WC run on BaMn2PSb (I4mm), nonmagnetic calculation (remark: doubtful: it includes the strain energy of another functional's geometry) finished: ΔE vs. FM start = 214.6 meV per Mn atom